Formula  Theory  Newly formed Hf–H bond distance in product 1 [angstrom]  Mayer bond order of the new Hf-H bond in the first product  Hirshfeld charge of Hf in the first product [e]  Interatomic distance R(Ge-Cl) of the newly created bond in the second product [angstrom]  Mayer bond order of the second product's new germanium–chlorine bond  net charge on Ge in the second product from Hirshfeld population analysis [e]
the gas-phase ligand exchange HfCl4 + GeH4 → HfHCl3 + GeH3Cl  ωB97X-D3(BJ)  1.83  0.98  0.66  2.15  1.01  0.33